With HISS, we obtain for a Si dangling bond (backed by two Si and one O) near the interface of HfSiO4 on Si(001) (0.7 Å into the Si from interface 1, the upper (001) face of Si against HfSiO4, total charge 0, reaction: Si• + HCl → Si-Cl + H) (remark: one path at one site in one model; not checked against measurements) a reaction energy at infinite separation of reactants and products of 0.55 eV.

Calculations on near-interface trivalent silicon (two Si back bonds, one O back bond), Al2O3 on Si(001) (0.6 Å into the Si from interface 1, the upper (001) face of Si against Al2O3, total charge 0, reaction: Si• + H2 → Si-H + H) with HSE06 (remark: one path at one site in one model; may include a change elsewhere in the stack; this method missed its lab check) yield a reaction energy at infinite separation of reactants and products of 1.10 eV.

Calculations on a threefold-coordinated Si atom with one dangling bond and three Si neighbours, near the interface between SiO2 and Si(001) (model no. 3) (0.8 Å into the Si from interface 2, total charge 0, reaction: Si• + HCl → Si-Cl + H) with HISS (remark: one path at one site in one model; may include a change elsewhere in the stack; not checked against measurements) yield a reaction energy at infinite separation of reactants and products of 1.15 eV.

With HSE06, we obtain for a near-interface N-Ga3 dangling bond for HfO2 on GaN(0001) (1.1 Å into the GaN from interface 2, the N face, (000-1), of GaN against HfO2, total charge 0, reaction: N• + H2 → N-H + H) (remark: one path at one site in one model; may include a change elsewhere in the stack; not checked against measurements) a reaction energy at infinite separation of reactants and products of -0.07 eV.

Calculations on a Ga dangling bond back-bonded to three N atoms near the Al2O3/Al0.25Ga0.75N(0001) interface (0.9 Å into the Al0.25Ga0.75N from interface 1, the Ga face, (0001), of Al0.25Ga0.75N against Al2O3, total charge 0, reaction: Ga• + HF → Ga-F + H) with HSE06 (remark: one path at one site in one model; not checked against measurements) yield a reaction energy at infinite separation of reactants and products of 0.49 eV.

Calculations on a Si dangling bond back-bonded to three N atoms near the Si3N4/GaN(1-100) interface (4.5 Å into the amorphous Si3N4 from interface 1, total charge 0, reaction: Si• + H2 → Si-H + H) with LC-ωPBE (remark: one path at one site in one model; not checked against measurements) yield a reaction energy at infinite separation of reactants and products of 0.60 eV.

With HSE06, we obtain for Si3≡C• hollow-site adatom near the SiO2/4H-SiC interface, polar faces, model 4 (0.5 Å into the amorphous SiO2 from interface 1, the Si face, (0001), of 4H-SiC against SiO2, total charge 0, reaction: C• + H2 → C-H + H) (remark: one path at one site in one model; this method missed its lab check) a reaction energy at infinite separation of reactants and products of -0.12 eV.

With HISS, we obtain for a N3≡Si• dangling bond near the Si3N4/Al0.25Ga0.75N polar-face interfaces (1.0 Å into the amorphous Si3N4 from interface 2, the N face, (000-1), of Al0.25Ga0.75N against Si3N4, total charge 0, reaction: Si• + HF → Si-F + H) (remark: one path at one site in one model; not checked against measurements) a reaction energy at infinite separation of reactants and products of -0.82 eV.